DFT results

* rhombohedral niobium diboride in No. 166: MGGAC average DOS within approximately ±0.4 eV of the Fermi level 0.138 states/eV per atom
* Fe2PtNi3 in P4/mmm: PBEsol average DOS within approximately ±0.4 eV of the Fermi level 1.120 states/eV per atom, spin polarisation near the Fermi level -37.24 %, maximum local spin moment 2.656 μ_B
* monoclinic Cd2TeSSe4 in No. 12, m/n superlattice, m = 1, n = 1: rVV10 average DOS within approximately ±0.4 eV of the Fermi level 0.199 states/eV per atom
* Mo2RuPtSi2 in P21/c, 2 + 2 superlattice: HISS (remark: doubtful: the cell isn't fully relaxed) average DOS within approximately ±0.4 eV of the Fermi level 0.390 states/eV per atom
* Cu4Sn2BiSb in P-6m2, 2 + 2 superlattice: r²SCAN average DOS within approximately ±0.4 eV of the Fermi level 0.352 states/eV per atom
* tetragonal MgTaPtAu in No. 99, m/n superlattice, m = 3, n = 3: WC average DOS within approximately ±0.4 eV of the Fermi level 0.484 states/eV per atom
* orthorhombic HfTiCr4 in No. 51, m/n superlattice, m = 2, n = 2: r2SCAN+rVV10 average DOS within approximately ±0.4 eV of the Fermi level 0.618 states/eV per atom
* hexagonal Al2AsP in No. 187, m/n superlattice, m = 3, n = 3: PBEsol average DOS within approximately ±0.4 eV of the Fermi level 0.188 states/eV per atom, shear modulus (VRH average) 44.49 GPa, Young's modulus E in the Hill approximation 116.3 GPa, VRH Poisson's ratio 0.306, longitudinal wave velocity of the polycrystalline aggregate 6.375 km s⁻¹, shear sound speed (polycrystalline) 3.367 km s⁻¹
* tetragonal Hf2As in No. 139: MS1 average DOS within approximately ±0.4 eV of the Fermi level 0.530 states/eV per atom
* La2AgAuIn6 in P4mm, 2 + 2 superlattice: r2SCAN+rVV10 (remark: doubtful: differences from other cells or methods may come from unequal k-meshes, smearings or other settings) average DOS within approximately ±0.4 eV of the Fermi level 0.324 states/eV per atom
* rhombohedral NbMoS4 in No. 166, m/n superlattice, m = 2, n = 2: r2SCAN-L average DOS within approximately ±0.4 eV of the Fermi level 0.517 states/eV per atom
* trigonal Ca2Ni3CuGe2 in No. 156: r²SCAN average DOS within approximately ±0.4 eV of the Fermi level 0.487 states/eV per atom